DFT results

- N2 adsorbed on the Ru (10-15) facet: rev-vdW-DF2 (remark: this method missed its lab check on binding energies) harmonic free energy of adsorption at 10 Pa and 200 °C 0.16 eV, harmonic free energy of adsorption at 10 Pa and 300 °C 0.41 eV, harmonic free energy of adsorption at 10 Pa and 400 °C 0.66 eV